Q: What does r2SCAN meta-GGA give for an O atom (neighbours Ga at 1.94 Å (which has 5 O), Zn at 1.95 Å (4 O), In at 2.21 Å (5 O), In at 2.33 Å (4 O); 4.62 Å from the defect) at an O vacancy holding two H (charge +1; as one H on metal and a hydroxyl; the missing O was bonded to 1 In, 1 Ga and 1 Zn; nearest metals Ga at 1.7 Å, Zn at 2.0 Å, Zn at 2.9 Å, In at 3.0 Å and In at 3.6 Å) in amorphous InGaZnO4 of low density (5.24 g/cm³) (remark: not checked against measurements; a learned potential made the glass)?
A: The isotropic ¹⁷O hyperfine coupling is -61.5 MHz, the principal ¹⁷O hyperfine value (smallest in size) is -53.0 MHz, the principal ¹⁷O hyperfine value (middle in size) is -53.1 MHz and the principal ¹⁷O hyperfine value (largest in size) is -78.5 MHz.